Calculated properties

formula & symmetry & case & functional & remark & avg. 1NN radial relaxation around the defect (+ outward, − inward) [Å] & maximum host-atom displacement [Å] \\
\hline
Mn₂Au₃ & Fmmm, #69 & neutral point defect Mn_Au (14-fold site), 30 atoms per supercell & PBEsol & - & -0.026 & 0.127 \\
Ti2Pd2InSb & Fdd2 & neutral Ti-on-Pd antisite, 24-atom cell & r²SCAN & - & 0.032 & 0.073 \\
Co13Pd & Cm & neutral Co vacancy (site 7 of 13), 42-atom cell & PBEsol & - & -0.019 & 0.080 \\
Co₂AlGe & Fm-3m, #225 & neutral point defect Ge_Al, 32 atoms per supercell & r²SCAN & - & -0.035 & 0.046 \\
HfZr5NbN7 & R3m & neutral Zr vacancy (site 1 of 5), 42-atom cell & r²SCAN & - & 0.070 & 0.193 \\
Ba2Cu2CoO2S2 & I4/mmm & neutral Co vacancy, 36-atom cell & r²SCAN & - & 0.236 & 0.237 \\
Sc2CuAl & P4/mmm & neutral Sc vacancy, 32-atom cell & r²SCAN & - & -0.036 & 0.695 \\
TaRu₂RhAl₂ & P4mm, #99 & neutral point defect V_Rh (site 2 of 2), 48 atoms per supercell & r²SCAN & - & -0.053 & 0.131 \\
Ta3Mo & Fm-3m & neutral Mo-on-Ta antisite (next to 4 Mo and 4 Ta), 32-atom cell & r²SCAN & - & -0.038 & 0.051 \\
VMo₂NbS₈ & Cm, #8 & neutral vanadium-on-Mo antisite (site 1 of 2), 24 atoms per supercell & rVV10 & - & -0.040 & 0.054 \\
La₂Ir₄RhGe₃ & P-4m2, #115 & neutral point defect V_La, 30 atoms per supercell & r²SCAN & - & -0.027 & 0.088 \\
Ti₃Cu & Pm-3n, #223 & neutral point defect Ti_Cu, 32 atoms per supercell & r²SCAN & - & 0.037 & 0.054 \\
ZrTi2VN4 & F222 & neutral V-on-Ti antisite (site 2 of 2), 32-atom cell & PBEsol & doubtful & -0.004 & 0.104 \\
ScAg₈Zn₄ & C2/m, #12 & neutral point defect V_Ag (12-fold site), 26 atoms per supercell & r²SCAN & - & -0.071 & 0.311 \\
InAl₇As₇Sb & Cm, #8 & neutral point defect V_As (site 7 of 7), 48 atoms per supercell & r²SCAN & - & -0.179 & 0.579 \\
InGaAl₂O₆ & R-3, #148 & neutral point defect V_In, 40 atoms per supercell & r²SCAN & - & 0.077 & 0.093 \\